Calculated properties

[r²SCAN] oxygen vacancy near the a-La2O3/a-SiO2 interface, z = 2.2 Å into a-La2O3 (z = 0 at interface 2), bonding neighbors: 4 La (remark: one site in one model; a metastable level in HSE06; the glass itself may hold the carrier; not converged with the cell's size; a lower structure may be missing; the same calculation in HSE06 missed its lab check): (+2/0) charge transition level above the VBM of amorphous La2O3 = 3.19 eV